La4N2O3 (space group C2/m); MACE-MPA-0+D3(BJ) (machine-learned potential); formation energy -2.60 eV per atom
Sc2VAsO8 (space group I-4m2); LDA+U; calculated VBM–CBM gap 3.36 eV
Ca2RhAl3 (space group R-3m), Ta substituting for Ca, 1 in 8; r2SCAN meta-GGA; lattice parameter along the a axis 5.477 Å; unit-cell edge length c 13.12 Å; average distance from the dopant site to its 16 nearest neighbors 3.140 Å; change in average atomic volume -3.306 %
stannite-type copper cadmium tin sulfide, Cd-site Be, 1 in every 4 substituted; HSE06 hybrid DFT (remark: doubtful); calculated widest DOS gap near the Fermi level E_F 1.072 eV [measured: undoped Cu2CdSnS4 (stannite, I-42m): band gap 1.29 eV (direct)]